Compound & System & Method & Remark & Result \\
\hline
amorphous In-Ga-Zn oxide (In:Ga:Zn = 3:1:1) & In atom (bonded to 5 O; 3.31 Å from the defect) at an O vacancy holding one H (charge +1; as H on metal; the missing O was bonded to 2 In, 1 Ga and 1 Zn; nearest metals Ga at 1.8 Å, Zn at 2.3 Å, In at 2.6 Å, In at 2.9 Å and In at 3.1 Å) & HSE06 on r2SCAN geometries & such values missed their lab check, which had only other elements; a learned potential made the glass; the sign means little, as η is near 1 & nuclear quadrupole interaction constant C_Q(¹¹⁵In) 131 MHz \\
a-InZnO (In:Zn = 5:1) & In atom (neighbours O at 2.11, 2.15, 2.15 and 2.27 Å; H at 1.83 Å; nearest metal Zn at 3.12 Å; 1.83 Å from the defect) at an O vacancy holding one H (charge +1; as H on metal; the missing O was bonded to 3 In; nearest metals In at 2.0 Å, In at 2.3 Å, In at 2.3 Å, Zn at 3.0 Å and In at 3.4 Å) & LAK on r2SCAN geometries & such values missed their lab check, which had only other elements; a learned potential made the glass & nuclear quadrupole interaction constant C_Q(¹¹⁵In) -175 MHz; asymmetry parameter of the nuclear quadrupole interaction 0.69 \\